DFT results

compound, space group, system, theory, remark, result
Pt2SnU, No. 194, "(0001) biaxial strain, ε = +2.4%", HSE06, -, magnetic moment 0.57 μB per atom
Pb2Sn2S3Te, Pmm2, "-3.6% uniaxial strain along [100], other dimensions held", r²SCAN, -, average nearest-neighbour interatomic distance 2.842 Å; shortest Sn–neighbor distance in the first coordination shell 2.749 Å; distance from tin to the furthest atom in its first coordination sphere 3.209 Å
N4NbTiV2, No. 123, in the ZrNbV2N4 lattice, r²SCAN, -, magnetic moment 0.47 μB per atom
VHf3S7Se, P3m1, -, rVV10, -, "D_calc 5.609 g/cm³; average nearest-neighbour interatomic distance 2.540 Å; unit-cell edge length a 3.612 Å; unit-cell parameter c 23.31 Å; ⟨dNN⟩ (Hf site, 6-fold coordination) 2.576 Å"
CF4 phase II, -, pressure: 1.5 GPa, r2SCAN+D3(BJ), doubtful, orientationally averaged effective hole mass (harmonic average) 6.693 mₑ
NaO12Pb4Ta3, No. 229, -, MN12-SX, -, calculated band gap 3.63 eV
LaDyNi4Ga2, P-6m2, -, PET-OMat-S (machine-learned potential), -, polycrystalline shear modulus in the Voigt-Reuss-Hill approximation 36.38 GPa; E_Hill 96.01 GPa; elastic stiffness coefficient c11 175.8 GPa; elastic stiffness coefficient c12 80.05 GPa; elastic stiffness coefficient c13 49.95 GPa; elastic stiffness coefficient c33 115.1 GPa
MgSn3S2Se2, R-3m, -, LDA, -, calculated band gap 0.00 eV